PBEsol on HSE06 geometries gives F on O's site next to N on O's site in HfO2 (space group Pca21) (charge +1, spin 1/2, on the O site with 3 Hf at a mean 2.10 Å and the O site with 3 Hf at a mean 2.10 Å, about C1 symmetry, nucleus: Hf with 1 N at 2.10 Å and 6 O at 2.13 to 2.22 Å, 2.1 Å from the atom with the most spin) (remark: the electron may be partly the host's own; the isotropic part lacks core polarization) a ¹⁷⁷Hf isotropic hyperfine parameter a_iso of -20.2 MHz and a dipolar ¹⁷⁷Hf hyperfine coupling constant T (A∥ = a_iso + 2T) of 0.47 MHz.